[GFN1-xTB (tight binding)] InB3N4 (space group P-43m), +2% biaxial strain in the (111) plane, other dimensions held: energy relative to the unstrained cell = 11.50 meV/atom, mean in-plane stress, positive in tension = 10.76 GPa
[DFT (PBEsol)] magnesium aluminate (MgAl2O4) (space group R3m): lowest optical phonon at the zone centre (negative if imaginary) = 221.5 cm⁻¹, mean lattice thermal conductivity at 300 K = 25.25 W/(m K), lattice thermal conductivity across the c axis at 300 K = 25.11 W/(m K), lattice thermal conductivity along the c axis at 300 K = 25.53 W/(m K), mean lattice thermal conductivity at 300 K with a single isotope of each element = 25.47 W/(m K); vs measured: MgAl2O4 (Fd-3m): thermal conductivity 15 W/(m K) (ceramic); MgAl2O4 (spinel, Fd-3m): thermal conductivity 15.1 W/(m K) (ceramic), thermal conductivity 0.15 W/(cm K), or 15 W/(m K) (single crystal, 298 K)
[EAM (force field)] A15 Ta3Au, +1% uniaxial strain along [001]: lowest optical phonon at the zone centre (negative if imaginary) = 64.45 cm⁻¹
[r2SCAN meta-GGA] Hf2WRu intermetallic (space group P4/mmm): resistivity from phonons at 300 K (in the basal plane) = 10.84 μΩ cm, resistivity from phonons at 300 K (along c) = 13.46 μΩ cm, electron-phonon coupling constant λ = 0.500, electrons' mean free path at 300 K = 7.821 nm
[DFT-LDA] CaZn3SeTe3 (space group R3m), at 2 GPa: volume = 27.8 Å³ per atom
[SOGGA11] V6ZnSb (space group Pm-3): volume = 15.2 Å³ per atom
[r2SCAN meta-GGA] L12 Cu3Al: density = 7.479 g/cm³, mean distance to the nearest neighbour = 2.575 Å, lattice constant a = 3.642 Å, mean distance from the Cu site to its first shell of neighbours = 2.632 Å
[SevenNet-0 (machine-learned potential)] Pb3PO4F3 (space group P1): formation energy = -2.08 eV per atom